According to r2SCAN, Ge$_2$ScY$_2$ (P4/mbm) has a lattice constant a of 7.331 Å, a lattice constant c of 4.265 Å, a density of 5.331 g/cm³, a mean distance to the nearest neighbour of 2.826 Å and a shortest distance between two atoms of 2.664 Å.
At the r2SCAN level, MoSiTi (Pnma) shows a lattice constant a of 6.729 Å, a lattice constant b of 3.349 Å, a lattice constant c of 8.056 Å, a density of 6.290 g/cm³, a mean distance to the nearest neighbour of 2.517 Å and a shortest distance between two atoms of 2.468 Å.
At the r2SCAN level, bismuth replacing palladium in PdTa (P4/nmm) (substitution level 1/16) shows a lattice constant a of 3.314 Å, a lattice constant c of 6.088 Å, a mean distance from the doped site to its 14 nearest neighbours of 3.040 Å and a change in volume per atom of 1.979 %.
According to r2SCAN, Si substituting for In in InNbO4 (P2/c) (1 in 4) has a lattice constant a of 4.722 Å, a lattice constant b of 5.663 Å, a lattice constant c of 5.117 Å, a mean distance from the doped site to its 6 nearest neighbours of 1.858 Å and a change in volume per atom of -5.715 %.
At the r2SCAN level, yttrium replacing tin in α-PbO2-type stannic oxide (Pbcn) (substitution level 1/8) shows a lattice constant a of 4.815 Å, a lattice constant b of 5.774 Å, a lattice constant c of 5.294 Å, a mean distance from the doped site to its 6 nearest neighbours of 2.236 Å and a change in volume per atom of 3.360 %.
According to r2SCAN, germanium replacing gallium in BiGaO$_6$Te (P312) (substitution level 1/6) has a lattice constant a of 5.169 Å, a lattice constant c of 5.034 Å, a mean distance from the doped site to its 6 nearest neighbours of 1.905 Å and a change in volume per atom of 0.720 %.
At the r2SCAN level, silicon replacing antimony (site 1 of 2) in ordered AlAs$_{0.5}$Sb$_{0.5}$ (Pmm2) (substitution level 1/12) shows a lattice constant a of 4.154 Å, a lattice constant b of 12.61 Å, a lattice constant c of 5.892 Å, a mean distance from the doped site to its 4 nearest neighbours of 2.436 Å and a change in volume per atom of -1.125 %.
At the r2SCAN level, Sc3Rh2In4 (P-6) shows a lattice constant a of 7.779 Å and a lattice constant c of 3.436 Å.